Calculations on interstitial C near the interface of SiO2 on 4H-SiC(1-100) (2.4 Å into the 4H-SiC from interface 1, bonded to 1 C + 2 Si at charge +2, bonded to 1 C + 3 Si at charge -2) with HISS (remark: one site in one model; shallow levels aren't counted; the defect moves or rebonds away from this site; its depth differs with its charge) yield a stable charge state q at EF = EV (4H-SiC) of 2 e and a stable charge state for EF at the 4H-SiC conduction band minimum of -2 e.